Simulation summary

We ran PBEsol on substitutional P on the S site (PS) in CsCuS (space group Cmcm) (site fraction 1/12) and found that its cell spin magnetic moment is 1 Bohr magnetons and its largest atomic spin magnetic moment is 0.247 Bohr magnetons.
We ran PBEsol on the LiLa2NbO6 (010) surface (space group P2_1/c) (film 11.5 angstroms in thickness) and found that its surface energy is 1.03 J m⁻².
We ran GAM on an isolated sheet of HfPtSe2Te2 and found that its computed max. energy gap near E_F is 0.218 eV and its computed ε(lowest unoccupied) − ε(highest occupied) is 0.218 eV.
When a neutral In-on-Ga antisite defect (InGa) (site 1 of 3) in InGa5P6 (space group R3) (relative to the pure elements, supercell of 24 atoms) is calculated with HSE06 (remark: doubtful: it includes the strain energy of another functional's geometry), the formation energy E_f is 0.46 eV.